(110) CuCl surface, ligand transfer Cl* + HBr → Br* + HCl, which hands Br to a top Cu atom (originally bonded to 3 Cl), 1.60 nm² cell by r2SCAN+rVV10 (remark: the whole slab distorted, so it may not be the real surface) → Br-Cu distance of the newly formed bond in the product 2.36 Å